Computed values

When ZrO₂ in the polar orthorhombic Pca2_1 phase ((111)-oriented film at +3% biaxial strain, lowest unconstrained polarization-switching path found for 32 formula units) is calculated with r2SCAN+rVV10, the volume per cation site at the transition state is 34.70 Å³ and the calculated band gap (at the transition state) is 4.60 eV.
When rock salt Al0.83Sc0.17N with In on 12.5% of the cation sites (stress-free, one quasi-random Al34Sc8In6N48 cell) is calculated with r2SCAN+rVV10, the cell volume divided by the number of cation sites is 18.74 Å³.